DFT results

Formula  Symmetry  Functional  Mean surface energy of the equilibrium shape [J/m²]  Share of the equilibrium shape on its main form of face [%]  Flatness of the equilibrium shape  Elongation of the equilibrium shape  Sphericity of the equilibrium shape  Formation energy of a 5 nm particle [eV per atom]
tetragonal Pd5LaSi  P4/mmm  DFT-r2SCAN  1.37  37  1.01  1  0.96  -0.568
rhombohedral CaGe3  R-3m  r2SCAN+rVV10  0.88  32  1.05  1  0.94  -0.229
orthorhombic W2Na2O7  Cmce  DFT-r2SCAN  0.54  30  1.19  1.12  0.94  -2.276
rhombohedral Sn2Cu4Cs  R-3m  r2SCAN+rVV10  0.63  44  1.77  1  0.87  0.065